Relaxed structures from a DFT study of Mg on Si's site at the C core of the Frank partial of vacancy type in SiC (P63mc)

They can include metastable forms and reference structures, such as a clean host or a free molecule. Learned potentials proposed many of the starting structures, and made any amorphous part.

The defect in the dipole's cell (C360MgSi359, charge +1, net moment 1 μB), relaxed in r2SCAN:
720
Lattice="15.9459 -19.0004 0.0069 16.0182 19.0004 0.1043 0 0 12.3107" pbc="T T T"
Si 17.7 -13.54 0.034
C 17.717 -11.625 0.04
Si 19.48 -8.422 0.049
Si 15.999 -5.935 0.041
Si 12.579 -3.362 0.038
Si 3.535 0.334 0.028
C 3.567 2.263 0.034
Si 21.266 -10.859 0.062
C 21.259 -8.977 0.057
C 19.492 -6.538 0.057
Si 21.246 -5.857 0.065
C 16.05 -4.066 0.063
C 21.264 -3.993 0.079
Si 17.81 -3.437 0.08
C 17.884 -1.565 0.113
C 12.679 -1.535 0.095
Si 16.145 -0.938 0.105
Si 21.364 -0.912 0.129
Si 10.972 -0.843 0.117
C 11.002 0.906 0.117
C 16.117 0.926 0.13
Si 14.374 1.54 0.118
Si 5.369 2.975 0.079
C 8.951 3.031 0.093
C 14.282 3.401 0.105
C 19.485 3.42 0.125
Si 10.691 3.748 0.097
Si 21.241 3.986 0.126
Si 16.022 4.052 0.109
C 5.367 4.917 0.067
C 10.691 5.618 0.087
Si 7.117 5.775 0.076
C 21.27 5.846 0.092
C 16.005 5.926 0.095
Si 12.452 6.377 0.089
Si 17.766 6.569 0.094
C 7.127 7.677 0.067
C 12.472 8.256 0.078
Si 10.664 8.688 0.073
Si 19.535 1.55 0.183
C 21.271 0.916 0.274
Mg 8.893 0.984 0.257
C 8.06 -3.419 1.312
C 25.259 0.46 1.348
Si 8.005 -5.3 1.413
C 16.765 -16.744 1.536
C 13.228 -14.043 1.521
Si 15.024 -13.488 1.544
C 9.731 -11.116 1.51
Si 13.288 -10.836 1.537
C 13.279 -8.948 1.541
C 7.952 -8.413 1.481
Si 11.53 -8.181 1.517
C 11.548 -6.305 1.517
C 6.184 -5.692 1.478
Si 9.882 -3.112 1.533
C 2.647 -2.89 1.48
Si 4.479 -2.292 1.481
Si 24.234 -1.103 1.533
Si 0.756 0.332 1.507
Si 27.181 0.527 1.495
C 18.606 -14.179 1.576
Si 20.388 -13.47 1.599
C 15.044 -11.573 1.556
C 20.398 -11.555 1.598
Si 18.605 -10.977 1.582
C 18.604 -9.084 1.583
C 23.931 -8.735 1.602
Si 16.837 -8.454 1.57
Si 22.126 -8.291 1.598
C 16.858 -6.568 1.579
C 22.128 -6.426 1.603
Si 13.363 -5.855 1.552
Si 18.622 -5.932 1.596
Si 23.876 -5.703 1.596
C 18.661 -4.061 1.615
C 13.426 -4.006 1.576
C 23.853 -3.885 1.591
Si 15.204 -3.427 1.601
Si 20.408 -3.4 1.623
Si 25.506 -2.973 1.59
C 29.117 -2.934 1.577
C 15.287 -1.561 1.634
Si 13.559 -0.926 1.628
C 4.438 -0.336 1.582
C 30.878 -0.305 1.584
Si 11.786 1.487 1.622
C 6.319 2.376 1.627
C 27.359 2.515 1.578
Si 2.637 2.903 1.562
Si 29.177 3.023 1.606
C 11.659 3.311 1.638
Si 8.048 3.372 1.615
Si 23.87 3.792 1.571
Si 13.393 3.98 1.639
C 8.013 5.27 1.644
C 23.928 5.637 1.583
C 13.365 5.835 1.63
C 18.635 5.929 1.636
Si 25.749 5.989 1.602
Si 9.776 6.111 1.623
Si 15.12 6.532 1.631
Si 20.41 6.503 1.628
C 9.799 7.992 1.616
Si 7.985 8.39 1.608
C 15.125 8.421 1.618
C 20.418 8.386 1.61
Si 23.994 8.7 1.596
Si 13.332 8.942 1.614
Si 18.657 9.075 1.613
C 13.327 10.842 1.602
C 18.65 10.977 1.601
Si 11.518 11.302 1.597
Si 22.21 11.395 1.595
Si 16.866 11.634 1.601
C 11.506 13.217 1.588
C 16.856 13.56 1.59
Si 13.227 14.088 1.584
Si 18.654 14.178 1.59
Si 14.974 16.755 1.58
C 20.499 -1.541 1.66
C 10.006 -1.287 1.708
Si 18.74 -0.936 1.656
C 13.547 0.916 1.658
C 18.691 0.927 1.709
Si 16.953 1.56 1.672
C 16.887 3.436 1.651
C 22.085 3.357 1.67
Si 18.634 4.053 1.659
Si 22.163 1.513 1.853
C 8.785 -0.382 1.978
C 7.476 -0.811 2.146
Si 6.109 0.462 2.071
Si 7.215 -2.641 2.798
Si 24.474 1.27 2.831
C 14.03 -16.693 3.042
Si 8.862 -7.892 3.018
C 8.864 -6.002 2.979
Si 5.327 -4.966 3.018
C 5.367 -3.01 2.998
Si 15.856 -16.091 3.071
C 15.906 -14.168 3.086
Si 17.7 -13.54 3.11
Si 12.376 -13.308 3.058
C 17.717 -11.625 3.117
C 12.385 -11.398 3.071
Si 15.943 -10.968 3.099
Si 21.261 -10.857 3.142
Si 10.639 -10.593 3.052
C 15.945 -9.076 3.103
C 21.257 -8.976 3.135
C 10.613 -8.707 3.052
Si 14.19 -8.38 3.085
Si 19.479 -8.421 3.126
Si 24.807 -8.032 3.14
C 14.217 -6.504 3.092
C 19.492 -6.537 3.135
C 24.81 -6.162 3.135
Si 15.999 -5.935 3.117
Si 21.246 -5.857 3.143
Si 10.695 -5.63 3.054
Si 26.531 -5.264 3.133
C 16.051 -4.065 3.138
C 10.76 -3.775 3.077
Si 12.59 -3.371 3.116
Si 23 -3.311 3.128
C 26.501 -3.336 3.128
Si 28.163 -2.334 3.111
C 23.162 -1.416 3.101
C 1.667 -0.317 3.054
C 28.056 -0.273 3.061
Si 3.469 0.321 3.103
Si 29.947 0.355 3.115
C 3.559 2.264 3.108
Si 5.357 3.018 3.148
C 24.69 3.088 3.091
Si 26.536 3.316 3.122
C 5.356 4.938 3.14
C 26.596 5.236 3.142
Si 23.069 6.317 3.131
C 23.075 8.189 3.134
Si 21.322 8.945 3.146
C 10.671 10.568 3.139
C 21.311 10.837 3.137
C 15.982 10.982 3.142
Si 14.182 11.552 3.138
Si 19.546 11.581 3.139
C 14.158 13.494 3.126
C 19.542 13.505 3.129
Si 15.938 14.187 3.128
C 15.909 16.118 3.121
Si 17.727 16.754 3.129
C 21.264 -3.993 3.156
Si 17.811 -3.437 3.155
C 17.884 -1.565 3.187
C 12.737 -1.543 3.179
Si 11.046 -0.911 3.199
Si 16.145 -0.939 3.177
Si 21.364 -0.912 3.206
C 11.035 0.883 3.206
C 16.119 0.926 3.206
Si 9.239 1.015 3.246
Si 14.379 1.541 3.188
C 8.963 2.858 3.178
C 14.283 3.402 3.181
C 19.485 3.42 3.202
Si 10.733 3.743 3.173
Si 21.241 3.985 3.204
Si 16.023 4.052 3.186
C 10.682 5.601 3.167
Si 7.106 5.789 3.164
C 21.27 5.846 3.17
C 16.005 5.926 3.173
Si 12.456 6.372 3.166
Si 17.766 6.569 3.172
C 7.122 7.684 3.155
C 12.47 8.252 3.156
C 17.77 8.463 3.156
Si 10.664 8.687 3.152
Si 15.994 9.077 3.154
Si 19.535 1.55 3.26
C 21.271 0.916 3.351
C 8.051 -3.396 4.395
C 25.259 0.46 4.425
Si 8.005 -5.287 4.497
Si 6.11 0.455 4.502
C 16.764 -16.745 4.615
C 13.228 -14.044 4.598
Si 15.023 -13.488 4.621
C 15.044 -11.573 4.633
C 9.731 -11.117 4.588
Si 13.288 -10.836 4.614
C 13.279 -8.948 4.618
Si 16.837 -8.454 4.647
C 7.952 -8.413 4.56
Si 11.531 -8.182 4.595
C 11.551 -6.306 4.595
Si 13.366 -5.858 4.63
C 6.186 -5.688 4.555
Si 9.871 -3.081 4.596
C 2.638 -2.894 4.558
Si 4.463 -2.294 4.556
Si 24.233 -1.103 4.61
C 4.384 -0.339 4.646
Si 0.755 0.332 4.594
Si 27.181 0.527 4.573
Si 2.635 2.903 4.642
Si 23.87 3.792 4.648
C 18.603 -14.179 4.655
Si 20.383 -13.471 4.682
C 20.395 -11.556 4.678
Si 18.603 -10.977 4.66
C 18.604 -9.084 4.661
C 23.933 -8.734 4.681
Si 22.126 -8.291 4.676
C 16.858 -6.568 4.657
C 22.128 -6.426 4.68
Si 18.622 -5.932 4.674
Si 23.876 -5.703 4.674
C 18.661 -4.061 4.692
C 13.434 -4.009 4.655
C 23.853 -3.884 4.669
Si 15.212 -3.429 4.679
Si 20.409 -3.4 4.701
Si 25.506 -2.973 4.668
C 29.116 -2.934 4.656
C 15.307 -1.564 4.716
C 20.499 -1.541 4.737
C 10.022 -1.241 4.745
Si 13.588 -0.933 4.713
Si 18.741 -0.937 4.733
C 30.877 -0.305 4.666
C 13.564 0.911 4.733
Si 11.827 1.49 4.735
Si 16.955 1.559 4.749
C 6.287 2.413 4.703
C 27.358 2.515 4.656
Si 29.177 3.023 4.683
Si 8.018 3.327 4.71
C 11.667 3.304 4.72
C 16.888 3.435 4.728
C 22.085 3.357 4.748
Si 13.405 3.982 4.718
Si 18.634 4.053 4.736
C 8.02 5.227 4.701
C 23.928 5.637 4.661
C 13.366 5.834 4.708
C 18.635 5.929 4.714
Si 25.749 5.988 4.68
Si 9.774 6.102 4.702
Si 15.122 6.533 4.709
Si 20.411 6.503 4.706
C 9.798 7.984 4.693
Si 7.985 8.392 4.686
C 15.125 8.42 4.696
C 20.418 8.386 4.689
Si 23.994 8.7 4.674
Si 13.332 8.94 4.692
Si 18.657 9.075 4.692
C 13.326 10.841 4.68
C 18.65 10.977 4.681
Si 11.519 11.302 4.675
Si 22.211 11.397 4.674
Si 16.866 11.633 4.679
C 11.506 13.217 4.666
C 16.854 13.558 4.669
Si 13.226 14.088 4.662
Si 18.65 14.175 4.667
Si 14.973 16.755 4.659
C 8.808 -0.208 4.837
C 18.692 0.927 4.786
Si 22.163 1.513 4.931
C 7.462 -0.696 5.144
Si 7.233 -2.545 5.861
Si 24.474 1.27 5.908
C 14.029 -16.693 6.12
Si 15.855 -16.09 6.15
Si 12.377 -13.308 6.136
C 12.386 -11.397 6.149
Si 10.639 -10.593 6.13
C 10.613 -8.707 6.129
Si 8.864 -7.891 6.095
C 8.867 -6 6.054
Si 10.696 -5.622 6.124
Si 5.339 -4.948 6.092
C 10.76 -3.761 6.14
C 5.385 -2.975 6.07
C 1.69 -0.312 6.14
C 28.054 -0.273 6.139
C 15.904 -14.168 6.163
Si 17.697 -13.539 6.188
C 17.715 -11.625 6.195
Si 15.942 -10.968 6.177
Si 21.263 -10.861 6.217
C 15.945 -9.076 6.181
C 21.26 -8.979 6.213
Si 14.191 -8.381 6.163
Si 19.48 -8.422 6.204
Si 24.808 -8.03 6.218
C 14.218 -6.505 6.171
C 19.492 -6.538 6.212
C 24.811 -6.161 6.213
Si 16 -5.936 6.195
Si 21.247 -5.857 6.22
Si 26.531 -5.264 6.211
C 16.054 -4.066 6.217
C 21.263 -3.993 6.234
Si 12.594 -3.37 6.19
Si 17.814 -3.437 6.234
Si 23 -3.311 6.206
C 26.501 -3.335 6.205
Si 28.163 -2.334 6.189
C 12.744 -1.542 6.25
C 23.161 -1.416 6.179
Si 3.515 0.332 6.181
Si 29.944 0.355 6.193
C 3.559 2.265 6.188
Si 5.353 2.987 6.231
C 24.69 3.087 6.169
Si 26.536 3.316 6.2
C 5.356 4.924 6.221
C 26.597 5.236 6.22
C 10.68 5.596 6.244
Si 7.108 5.768 6.233
C 21.27 5.845 6.248
Si 23.069 6.317 6.209
Si 12.456 6.371 6.245
Si 17.767 6.569 6.25
C 7.126 7.669 6.223
C 12.469 8.25 6.234
C 23.075 8.19 6.212
C 17.77 8.463 6.234
Si 10.663 8.685 6.229
Si 21.323 8.946 6.224
Si 15.994 9.077 6.233
C 10.67 10.566 6.216
C 21.312 10.839 6.215
C 15.982 10.982 6.22
Si 14.182 11.552 6.216
Si 19.55 11.587 6.216
C 14.158 13.495 6.204
C 19.551 13.516 6.206
Si 15.939 14.189 6.206
C 15.911 16.12 6.2
Si 17.731 16.759 6.209
C 17.891 -1.566 6.267
Si 11.052 -0.91 6.256
Si 16.155 -0.94 6.259
Si 21.363 -0.912 6.284
C 11.046 0.885 6.286
C 16.124 0.925 6.285
Si 9.246 1.004 6.335
Si 14.388 1.542 6.272
Si 19.535 1.55 6.338
C 8.959 2.842 6.259
C 14.286 3.401 6.26
C 19.485 3.42 6.28
Si 10.73 3.74 6.256
Si 21.241 3.985 6.282
Si 16.027 4.052 6.265
C 16.005 5.926 6.251
C 21.271 0.916 6.429
C 8.064 -3.393 7.455
C 25.259 0.46 7.503
C 7.953 -8.41 7.636
C 6.19 -5.682 7.631
Si 8.009 -5.284 7.567
C 2.651 -2.886 7.636
Si 4.483 -2.282 7.63
C 16.763 -16.744 7.693
C 18.602 -14.178 7.731
C 13.228 -14.043 7.677
Si 15.024 -13.488 7.7
C 15.044 -11.573 7.711
C 9.731 -11.116 7.666
Si 18.602 -10.976 7.737
Si 13.288 -10.836 7.692
C 18.603 -9.083 7.739
C 13.279 -8.947 7.696
Si 16.837 -8.454 7.725
Si 11.53 -8.18 7.671
C 16.858 -6.568 7.736
C 11.55 -6.303 7.668
Si 13.366 -5.858 7.707
C 13.433 -4.009 7.731
C 23.853 -3.884 7.747
Si 9.884 -3.09 7.669
Si 25.506 -2.972 7.745
C 29.116 -2.934 7.733
Si 24.233 -1.103 7.688
C 4.439 -0.325 7.728
C 30.877 -0.305 7.742
Si 0.754 0.333 7.666
Si 27.181 0.527 7.651
C 27.359 2.515 7.734
Si 2.633 2.904 7.718
Si 23.87 3.792 7.726
C 23.928 5.637 7.738
C 11.506 13.217 7.743
C 16.859 13.562 7.746
Si 13.227 14.088 7.74
Si 18.657 14.182 7.744
Si 14.974 16.756 7.737
Si 20.38 -13.466 7.754
C 20.394 -11.553 7.753
C 23.933 -8.734 7.755
Si 22.126 -8.291 7.754
C 22.128 -6.426 7.758
Si 18.622 -5.932 7.752
Si 23.876 -5.703 7.752
C 18.661 -4.061 7.771
Si 15.212 -3.429 7.757
Si 20.409 -3.4 7.779
C 15.309 -1.565 7.793
C 20.499 -1.541 7.816
C 10.053 -1.253 7.806
Si 13.591 -0.933 7.791
Si 18.741 -0.937 7.814
C 8.851 -0.249 7.846
C 13.567 0.91 7.812
Si 11.832 1.49 7.822
Si 16.956 1.559 7.83
C 6.296 2.395 7.778
Si 29.177 3.023 7.761
Si 8.021 3.327 7.795
C 11.667 3.303 7.798
C 16.888 3.435 7.807
C 22.085 3.356 7.826
Si 13.406 3.982 7.799
Si 18.635 4.053 7.814
C 8.02 5.226 7.774
C 13.366 5.834 7.786
C 18.636 5.929 7.792
Si 25.749 5.989 7.758
Si 9.774 6.102 7.781
Si 15.123 6.533 7.787
Si 20.411 6.503 7.784
C 9.798 7.984 7.769
Si 7.985 8.392 7.758
C 15.124 8.42 7.774
C 20.418 8.386 7.766
Si 23.994 8.702 7.751
Si 13.332 8.94 7.771
Si 18.658 9.077 7.77
C 13.326 10.841 7.757
C 18.652 10.98 7.758
Si 11.519 11.302 7.753
Si 22.213 11.4 7.75
Si 16.868 11.635 7.756
C 18.693 0.927 7.865
Si 22.163 1.512 8.009
C 7.534 -0.719 8.143
Si 6.125 0.484 8.14
Si 7.257 -2.592 8.932
Si 24.474 1.27 8.986
C 8.865 -5.996 9.132
C 5.399 -2.97 9.146
C 14.03 -16.693 9.198
Si 15.856 -16.091 9.228
C 15.906 -14.168 9.242
Si 12.376 -13.307 9.214
C 12.385 -11.397 9.227
Si 10.639 -10.592 9.207
C 10.613 -8.705 9.206
Si 14.19 -8.38 9.241
Si 8.863 -7.889 9.172
C 14.216 -6.504 9.249
Si 10.697 -5.628 9.201
Si 5.343 -4.949 9.171
C 10.762 -3.77 9.215
C 1.677 -0.314 9.211
C 28.056 -0.273 9.217
C 24.69 3.088 9.247
Si 17.7 -13.54 9.268
C 17.717 -11.625 9.273
Si 15.943 -10.968 9.255
Si 21.261 -10.856 9.293
C 15.945 -9.076 9.259
C 21.257 -8.976 9.291
Si 19.478 -8.421 9.282
Si 24.807 -8.031 9.295
C 19.491 -6.537 9.29
C 24.81 -6.162 9.29
Si 15.999 -5.935 9.274
Si 21.246 -5.857 9.298
Si 26.531 -5.264 9.288
C 16.051 -4.065 9.297
C 21.263 -3.993 9.312
Si 12.596 -3.373 9.269
Si 17.811 -3.437 9.313
Si 23 -3.311 9.284
C 26.501 -3.335 9.283
Si 28.163 -2.333 9.267
C 17.885 -1.565 9.347
C 12.75 -1.546 9.326
C 23.162 -1.416 9.257
Si 11.066 -0.916 9.328
Si 16.147 -0.94 9.342
Si 3.481 0.328 9.256
Si 29.947 0.356 9.272
C 3.559 2.268 9.264
C 8.959 2.845 9.335
Si 5.351 3.028 9.308
Si 26.536 3.316 9.278
C 14.285 3.402 9.339
Si 10.735 3.742 9.339
Si 16.025 4.052 9.343
C 5.354 4.943 9.291
C 26.596 5.236 9.297
C 10.68 5.599 9.32
Si 7.105 5.79 9.3
C 21.27 5.846 9.325
C 16.006 5.927 9.328
Si 23.069 6.317 9.286
Si 12.456 6.372 9.324
Si 17.767 6.569 9.327
C 7.122 7.685 9.29
C 23.075 8.19 9.289
C 12.469 8.251 9.311
C 17.77 8.464 9.311
Si 10.663 8.687 9.306
Si 21.323 8.947 9.301
Si 15.994 9.078 9.31
C 10.67 10.568 9.292
C 21.313 10.841 9.291
C 15.983 10.984 9.297
Si 14.182 11.553 9.293
Si 19.551 11.588 9.294
C 14.159 13.495 9.281
C 19.554 13.519 9.283
Si 15.941 14.19 9.283
C 15.913 16.12 9.277
Si 17.733 16.757 9.285
Si 21.364 -0.912 9.363
C 11.044 0.877 9.362
C 16.123 0.925 9.363
Si 9.256 1.009 9.426
Si 14.385 1.541 9.357
Si 19.535 1.55 9.417
C 19.485 3.42 9.358
Si 21.241 3.985 9.359
C 21.271 0.916 9.508
C 8.057 -3.389 10.545
Si 8.005 -5.284 10.649
Si 6.155 0.47 10.618
C 25.259 0.46 10.581
C 9.731 -11.116 10.743
C 7.952 -8.413 10.713
Si 11.53 -8.18 10.749
C 11.548 -6.304 10.748
C 6.189 -5.684 10.71
C 2.653 -2.887 10.712
Si 4.483 -2.283 10.711
C 8.789 -0.41 10.749
Si 27.181 0.528 10.729
C 16.767 -16.744 10.772
C 18.607 -14.179 10.812
C 13.228 -14.043 10.754
Si 15.024 -13.487 10.777
Si 20.389 -13.471 10.841
C 15.044 -11.572 10.789
C 20.398 -11.556 10.834
Si 18.605 -10.978 10.816
Si 13.288 -10.836 10.77
C 18.604 -9.084 10.816
C 13.279 -8.948 10.774
C 23.931 -8.734 10.834
Si 16.837 -8.454 10.803
Si 22.126 -8.29 10.831
C 16.858 -6.568 10.813
C 22.128 -6.426 10.836
Si 13.364 -5.855 10.787
Si 18.622 -5.932 10.83
Si 23.876 -5.703 10.829
C 18.66 -4.061 10.849
C 13.427 -4.006 10.814
C 23.853 -3.885 10.824
Si 15.206 -3.427 10.838
Si 9.884 -3.118 10.751
Si 25.506 -2.973 10.823
C 29.118 -2.933 10.811
C 10.016 -1.278 10.843
Si 24.233 -1.103 10.766
C 4.425 -0.326 10.796
C 30.881 -0.304 10.822
Si 0.762 0.333 10.75
C 27.358 2.515 10.812
Si 2.638 2.903 10.8
Si 29.177 3.024 10.839
Si 23.87 3.793 10.804
C 8.011 5.268 10.826
C 23.928 5.637 10.816
Si 25.749 5.989 10.835
C 9.799 7.992 10.844
Si 7.985 8.391 10.836
C 20.418 8.386 10.843
Si 23.994 8.7 10.828
Si 13.332 8.942 10.848
Si 18.658 9.077 10.847
C 13.327 10.843 10.834
C 18.652 10.981 10.835
Si 11.518 11.302 10.83
Si 22.212 11.399 10.828
Si 16.868 11.635 10.834
C 11.506 13.217 10.821
C 16.859 13.562 10.823
Si 13.227 14.089 10.817
Si 18.658 14.182 10.823
Si 14.976 16.756 10.814
Si 20.408 -3.4 10.857
C 15.291 -1.562 10.877
C 20.499 -1.541 10.894
Si 13.565 -0.927 10.882
Si 18.74 -0.936 10.892
C 13.555 0.915 10.884
C 18.691 0.927 10.943
Si 11.798 1.487 10.933
Si 16.953 1.559 10.908
C 6.297 2.413 10.851
C 11.663 3.309 10.876
Si 8.038 3.368 10.889
C 16.887 3.435 10.885
C 22.085 3.357 10.904
Si 13.395 3.98 10.876
Si 18.634 4.053 10.892
C 13.366 5.835 10.864
C 18.635 5.929 10.869
Si 9.774 6.111 10.858
Si 15.121 6.533 10.864
Si 20.41 6.503 10.861
C 15.125 8.421 10.851
Si 22.163 1.513 11.087
C 7.553 -0.682 11.32
Si 7.259 -2.568 12.045
Si 24.474 1.27 12.064
Si 8.862 -7.894 12.249
C 8.864 -6.006 12.207
Si 5.342 -4.949 12.25
C 5.398 -2.971 12.228
C 14.03 -16.693 12.275
Si 15.856 -16.09 12.305
C 15.905 -14.168 12.319
Si 12.377 -13.308 12.291
C 12.386 -11.397 12.304
Si 15.943 -10.968 12.332
Si 10.64 -10.593 12.285
C 15.945 -9.076 12.336
C 10.613 -8.707 12.284
Si 14.19 -8.38 12.318
C 14.216 -6.505 12.327
Si 10.693 -5.631 12.283
C 10.752 -3.774 12.303
Si 28.163 -2.334 12.344
C 23.162 -1.416 12.335
C 1.703 -0.312 12.292
C 28.055 -0.273 12.294
Si 29.945 0.355 12.348
C 24.69 3.088 12.324
Si 24.806 -8.032 12.373
C 24.81 -6.162 12.368
Si 26.531 -5.264 12.366
Si 23 -3.312 12.361
C 26.501 -3.336 12.36
Si 26.536 3.316 12.355
C 26.597 5.236 12.375
Si 23.069 6.317 12.364
C 23.075 8.19 12.367
C 17.77 8.463 12.388
Si 21.323 8.945 12.378
Si 15.994 9.077 12.387
C 10.67 10.568 12.371
C 21.312 10.838 12.368
C 15.982 10.983 12.374
Si 14.182 11.553 12.371
Si 19.55 11.587 12.372
C 14.159 13.496 12.358
C 19.552 13.518 12.362
Si 15.941 14.19 12.36
C 15.915 16.121 12.354
Si 17.737 16.76 12.363
